With PBE+D3(BJ), we obtain for 8H-SiC [P63mc, No. 186] (biaxially strained by -1.5% in the (0001) plane) a calculated minimum vertical band gap of 3.055 eV. Experimentally, unstrained SiC (3C, F-43m) has a smallest direct gap of 6.0 eV (298 K).
With r2SCAN meta-GGA, we obtain for hexagonal FeRbCl3 [P63/mmc, No. 194] (biaxially strained by -2% in the (0001) plane) a lattice parameter along the a axis of 6.971 angstrom, a c of 5.932 angstrom, a crystal density of 3.294 g/cm^3, a mean nearest-neighbour distance of 2.672 angstrom, a shortest Cl–X distance (X in the first shell) of 2.469 angstrom and a longest Cl bond length in the first coordination shell of 2.469 angstrom. Measurements on unstrained FeRbCl3 (CsNiCl3 type, P63/mmc) find a = 7.06, c = 6.02 Å.